First-principles data

With r2SCAN+rVV10, we obtain for RbAcSnS3 (P2_1/m) a field gradient Vzz (Sn) of -13.9 ×10²¹ V/m² and a field gradient's asymmetry (Sn) of 0.07.